DFT results

When Mg incorporated on the Li sublattice in AlLaLi2O4 (space group I-42m) (substituted fraction x = 1/8) is calculated with r²SCAN+D3(BJ)-ATM, the energy of substitution is 2.31 eV.
We ran HSE on Mn substituting for Fe in ZrFe4Au (space group F-43m) (1 in 16) and found that its energy of substitution is 0.43 eV.
We ran SevenNet-l3i5 (machine-learned potential) on Si incorporated on the Ga sublattice in Ga2Pt9Ta (space group P4/mmm) (substituted fraction x = 1/8) and found that its energy of substitution is 0.30 eV.
We ran r²SCAN on Ta incorporated on the Zr sublattice (site 1 of 2) in HfMoN3Zr (space group P-6m2) (substituted fraction x = 1/8) and found that its energy of substitution is 1.05 eV.